DFT results

[r2SCAN+rVV10] Ta5Nb2Co6 [R-3m], (10-11) surface, 8.4 Å film (remark: doubtful: it includes the strain energy of another functional's geometry): specific surface energy = 3.5 J m⁻²
[MACE-MPA-0 (machine-learned potential)] Ru3PtGeSi3 (110) surface [P4mm], 8.5-Å-thick slab: specific surface energy = 0.9 J m⁻²
[r2SCAN meta-GGA] CaMg2Y3 (110) surface [P4/mmm], 10.6-Å-thick slab: specific surface energy = 0.9 J m⁻²
[vdW-DF-cx] NbNiSi (001) surface [Pnma], 10.5-Å-thick slab (remark: doubtful: it includes the strain energy of another functional's geometry): specific surface energy = 3.2 J m⁻²
[DFT (PBEsol)] Ca4Al2N (110) surface [I4_1/amd], 5.1-Å-thick slab: specific surface energy = 1.0 J m⁻²
[HSE06 hybrid DFT] ordered In0.25Al0.75P0.25As0.75 (11-20) surface [R3m], 8.1-Å-thick slab: specific surface energy = 0.8 J m⁻²
[PET-MAD-S 1.6 (machine-learned potential)] ScZr5Zn4 [P4/mmm], (110) surface, 9.2 Å film: specific surface energy = 1.8 J m⁻²
[DFT (PBEsol)] Ta3C2 (11-20) surface [R-3m], 10.9-Å-thick slab: specific surface energy = 3.8 J m⁻²
[LAK] SrMg2H6 (10-11) surface [P-31m], 10.0-Å-thick slab (remark: doubtful: it includes the strain energy of another functional's geometry): specific surface energy = 0.5 J m⁻²
[HSE06 hybrid DFT] MgTiO3 (100) surface [P-1], 10.0-Å-thick slab: specific surface energy = 0.8 J m⁻²
[r2SCAN meta-GGA] YPt3P [I4mm], (100) surface, 7.9 Å film: specific surface energy = 1.6 J m⁻²
[r2SCAN meta-GGA] CaCu2Si (10-10) surface [P6_3/mmc], 10.5-Å-thick slab: specific surface energy = 1.5 J m⁻²
[DFT (PBEsol)] WRhPt (110) surface [I4mm], 9.7-Å-thick slab: specific surface energy = 3.0 J m⁻²
[BEEF-vdW] ZnTe (010) surface [Pmmn], 19.8-Å-thick slab: specific surface energy = 0.1 J m⁻²; vs observed: ZnTe (F-43m): surface energy 0.56 J/m² ((110) face, fracture energy, fracture experiments)
[DFT (PBEsol)] Ti5Sb (010) surface [Cmmm], 19.5-Å-thick slab: specific surface energy = 2.3 J m⁻²
[PET-OMat-S (machine-learned potential)] MnAl3 (100) surface [P4_2/mnm], 12.4-Å-thick slab: specific surface energy = 1.6 J m⁻²
[r2SCAN+D3(BJ)] Y2ScIn2 [P4/mbm], (100) surface, 15.6 Å film: specific surface energy = 1.6 J m⁻²
[DFT (PBEsol)] tetragonal TlS (101) surface [I4/mcm], 5.1-Å-thick slab: specific surface energy = 0.2 J m⁻²
[HISS] YGeBi (001) surface [Cmcm], 8.3-Å-thick slab (remark: doubtful: it includes the strain energy of another functional's geometry): specific surface energy = 0.7 J m⁻²
[SG4] LaPdP (11-20) surface [P6_3/mmc], 8.5-Å-thick slab (remark: doubtful: it includes the strain energy of another functional's geometry): specific surface energy = 1.4 J m⁻²
[HISS] Mg3Y3CuZn2 (10-10) surface [P-62m], 12.8-Å-thick slab (remark: doubtful: it includes the strain energy of another functional's geometry): specific surface energy = 1.3 J m⁻²
[r2SCAN meta-GGA] Ba2SiO4 (010) surface [P2_1/m], 8.5-Å-thick slab: specific surface energy = 0.6 J m⁻²
[MACE-MPA-0 (machine-learned potential)] Ba4PBiO (100) surface [I4mm], 7.7-Å-thick slab: specific surface energy = 0.4 J m⁻²
[r2SCAN meta-GGA] FeCo3Ni4 (11-20) surface [R3m], 3.7-Å-thick slab: specific surface energy = 2.4 J m⁻²
[PET-MAD-S 1.6 (machine-learned potential)] Zn2WO4 (001) surface [C2/c], 4.3-Å-thick slab (remark: doubtful: the cells may differ in a second way, such as a distortion that only some of them made, so their differences needn't come from the stated change): specific surface energy = 0.8 J m⁻²
[PET-OMat-S (machine-learned potential)] TaNiP (100) surface [Pnma], 9.1-Å-thick slab: specific surface energy = 2.3 J m⁻²
[MACE-MPA-0 (machine-learned potential)] Ni6Ge2Si [P-62m], (10-10) surface, 22.2 Å film: specific surface energy = 1.8 J m⁻²
[HSE06 hybrid DFT] U3Si [I4/mcm], (101) surface, 9.7 Å film (remark: doubtful: it includes the strain energy of another functional's geometry): specific surface energy = 1.8 J m⁻²
[HSE06 hybrid DFT] LaScAgGa (110) surface [F-43m], 7.6-Å-thick slab (remark: doubtful: it includes the strain energy of another functional's geometry): specific surface energy = 1.0 J m⁻²
[HSE06 hybrid DFT] Ti3Ir2Pd (101) surface [P4/mmm], 11.1-Å-thick slab (remark: doubtful: it includes the strain energy of another functional's geometry): specific surface energy = 2.3 J m⁻²
[vdW-DF3-opt2] PdAuIn4 (101) surface [P4/mmm], 11.1-Å-thick slab (remark: doubtful: it includes the strain energy of another functional's geometry): specific surface energy = 0.8 J m⁻²
[DFT (PBEsol)] PtCu2 (001) surface [I4_1/amd], 22.3-Å-thick slab: specific surface energy = 2.1 J m⁻²